crystal, space group, system, method, remark, result
clean monoclinic ZrO₂(-111) slab, -, "C atom (in C2H5; bonded to 3 H and C, and to Zr of the surface) of the adsorbed product of the step ZnEt* → Zn* + Et* (earlier: ZnEt2 dissociates at its bond to Et), surface coverage 0.75 nm⁻²", r2SCAN+rVV10, the product may have lower forms, smallest bonded C–H distance 1.09 Å; largest bond length d(C–H) 1.10 Å; d(C–C) 1.53 Å; adsorbate–surface C–Zr bond length 2.88 Å; z − z(top heavy atom of the adsorbate-free surface) 1.6 Å
amorphous Ga-Zn-O with Ga:Zn = 1:1, -, "Ga atom (bonded to 4 O and 1 H; to 4 O without the defect; 1.86 Å from the defect) at an O vacancy holding one H (charge +1; as H on metal; the missing O was bonded to 2 Ga and 1 Zn; nearest metals Ga at 1.8 Å, Ga at 1.9 Å, Zn at 2.6 Å, Zn at 2.9 Å and Ga at 3.3 Å)", LAK on r2SCAN geometries, such values missed their lab check; a learned potential made the glass, nuclear quadrupole coupling constant C_Q of ⁷¹Ga -22.2 MHz
wurtzite AlN, P63mc, "Co on Al's site, charge +1, 5 unpaired electrons, no free-carrier scattering, 1e20 defects/cm³, averaged over directions", PBEsol (partly with r2SCAN force constants) + T-matrix and Boltzmann transport, the same calculation in r2SCAN missed its lab check on dopants that give free carriers; the defect's scattering is probably a little low; leaves out scattering by the defect's spin or reorientation, lattice thermal conductivity at 300 K with a boundary scattering length of 20 nm 27.9 W m⁻¹ K⁻¹; lattice thermal conductivity at 300 K with a boundary scattering length of 100 nm 58.4 W m⁻¹ K⁻¹; lattice thermal conductivity at 300 K with a boundary scattering length of 1000 nm 105 W m⁻¹ K⁻¹
GaP, -, "Mn at the Ga position (Mn_Ga), charge 0, spin 2, about C3v symmetry, nucleus: Ga with 4 P at 2.36 to 2.37 Å, 3.82 Å from the atom with the most spin, mean of 3 alike", HSE06, -, atomic spin population (Voronoi partitioning) 0.001 electrons; site-projected net spin of s character (PAW sphere) 0.004 electrons; PAW-sphere p spin population of the atom -0.004 electrons; d-orbital spin population in the atom's PAW sphere -0.002 electrons